Calculated properties

At the SevenNet-l3i5 (machine-learned potential) level, LiBaTeF (No. 129) (remark: without LO-TO splitting) shows a highest-frequency Γ mode without LO–TO splitting of 319 cm-1. According to MACE-MPA-0 (machine-learned potential), Co4InGa (P-6m2) (remark: without LO-TO splitting) has a highest-frequency Γ mode without LO–TO splitting of 276 cm-1.